DFT results

Task: estimate the DFT (PBEsol) result for Mo diffusion along the symmetrical [1$\bar{1}$0] tilt boundary (Σ = 3, (112) boundary plane) in body-centred cubic W (remark: the same calculation in r2SCAN missed its lab check).
Answer: Q along [1$\bar{1}$0] (formation + migration) 4.68 eV, Q along [11$\bar{1}$] (formation + migration) 4.43 eV, minimum activation energy over directions, referenced to bulk diffusion -0.67 eV and activation enthalpy of s·δ·D$_{gb}$ relative to volume diffusion, lowest-energy direction -0.71 eV

Q: What does RPBE give for migration of Pb atoms through the bulk rhodium lattice (remark: the same calculation in r2SCAN missed its lab check)?
A: The sum of migration energy and any defect formation energy is 3.00 eV.

Task: estimate the DFT (PBEsol) result for indium interfacial diffusion at the coincidence-lattice interface of Ru(0001) against Ti-terminated TiN(111) (near-coincidence 16:13 cell, rotated through 13.9°, TiN layer under 0.3% and 0.3% in-plane strain) (remark: the same calculation in r2SCAN missed its lab check; an idealized interface).
Answer: Q along [2$\bar{1}$$\bar{1}$0] (formation + migration) 4.02 eV, Q along [01$\bar{1}$0] (formation + migration) 4.02 eV, minimum activation energy over directions, referenced to bulk diffusion -1.03 eV and activation enthalpy of s·δ·D$_{gb}$ relative to volume diffusion, lowest-energy direction -1.86 eV

Task: estimate the RPBE result for Si diffusion along the Σ11 (113)[1-10] symmetric tilt grain boundary in bcc Mo (remark: the same calculation in r2SCAN missed its lab check).
Answer: Q along [1$\bar{1}$0] (formation + migration) 1.72 eV, Q along [33$\bar{2}$] (formation + migration) 3.14 eV, minimum activation energy over directions, referenced to bulk diffusion -2.06 eV and activation enthalpy of s·δ·D$_{gb}$ relative to volume diffusion, lowest-energy direction -3.32 eV

Task: estimate the RPBE result for Mg diffusion along the Σ7 (321)[-111] symmetric tilt grain boundary in fcc Al (remark: the same calculation in r2SCAN missed its lab check).
Answer: Q along [$\bar{1}$11] (formation + migration) 1.09 eV and Q along [1$\bar{4}$5] (formation + migration) 1.09 eV

Task: estimate the DFT (PBEsol) result for Al diffusion along the (11$\bar{2}$1)[1$\bar{1}$00] symmetric tilt grain boundary in hcp Ru (remark: the same calculation in r2SCAN missed its lab check).
Answer: Q along [1$\bar{1}$00] (formation + migration) 3.40 eV, Q along [11$\bar{2}$$\bar{6}$] (formation + migration) 3.40 eV, minimum activation energy over directions, referenced to bulk diffusion -1.64 eV and activation enthalpy of s·δ·D$_{gb}$ relative to volume diffusion, lowest-energy direction -2.24 eV

Q: What does RPBE give for N diffusion along the symmetrical [1$\bar{1}$0] tilt boundary (Σ = 3, (111) boundary plane) in body-centred cubic Ta (remark: the same calculation in r2SCAN missed its lab check)?
A: The Q along [1$\bar{1}$0] (formation + migration) is 2.22 eV, the Q along [11$\bar{2}$] (formation + migration) is 2.22 eV, the minimum activation energy over directions, referenced to bulk diffusion is 0.83 eV and the activation enthalpy of s·δ·D$_{gb}$ relative to volume diffusion, lowest-energy direction is 0.22 eV.

Q: What does DFT (PBEsol) give for N diffusion along the coincidence interface of Cu(111) with bcc Ta(110) (matched at 14:10 surface cells, rotated by 10.2°, Ta strained by 3.1% and -2.7%) (remark: the same calculation in r2SCAN missed its lab check; an idealized interface; the defect probably lies lower away from the interface)?
A: The Q along [$\bar{1}$01] (formation + migration) is 1.47 eV, the Q along [1$\bar{2}$1] (formation + migration) is 1.47 eV, the minimum activation energy over directions, referenced to bulk diffusion is 0.39 eV and the activation enthalpy of s·δ·D$_{gb}$ relative to volume diffusion, lowest-energy direction is -4.04 eV.

Task: estimate the r2SCAN meta-GGA result for Al diffusion along the coincidence interface of Ir(111) with Ti-terminated TiN(111) (matched at 16:13 surface cells, rotated by 13.9°, TiN strained by 0.8% and 0.8%) (remark: this method missed its lab check; an idealized interface; metastable, as the host can rebuild around the defect).
Answer: Q along [$\bar{1}$01] (formation + migration) 3.80 eV, Q along [1$\bar{2}$1] (formation + migration) 3.80 eV, minimum activation energy over directions, referenced to bulk diffusion -0.31 eV and activation enthalpy of s·δ·D$_{gb}$ relative to volume diffusion, lowest-energy direction -0.35 eV

Q: What does RPBE give for diffusion of Mn along the fcc Ir Σ5 (310)[001] symmetric tilt GB (remark: the same calculation in r2SCAN missed its lab check)?
A: The Q along [1$\bar{3}$0] (formation + migration) is 2.02 eV.

Q: What does RPBE give for Ti diffusion along the Σ3 (111)[1-10] symmetric tilt grain boundary in fcc Cu (remark: the same calculation in r2SCAN missed its lab check)?
A: The Q along [1$\bar{1}$0] (formation + migration) is 1.57 eV, the Q along [11$\bar{2}$] (formation + migration) is 1.57 eV, the minimum activation energy over directions, referenced to bulk diffusion is -0.04 eV and the activation enthalpy of s·δ·D$_{gb}$ relative to volume diffusion, lowest-energy direction is -0.04 eV.

Task: estimate the RPBE result for S diffusion along the coincidence interface of Ru(0001) with Si-terminated 3C-SiC(111) (near-coincidence 4:3 cell, rotated through 30°, SiC layer under 1.4% and 1.4% in-plane strain) (remark: the same calculation in r2SCAN missed its lab check; an idealized interface).
Answer: Q along [2$\bar{1}$$\bar{1}$0] (formation + migration) 1.96 eV, Q along [01$\bar{1}$0] (formation + migration) 1.96 eV, minimum activation energy over directions, referenced to bulk diffusion -0.80 eV and activation enthalpy of s·δ·D$_{gb}$ relative to volume diffusion, lowest-energy direction -2.06 eV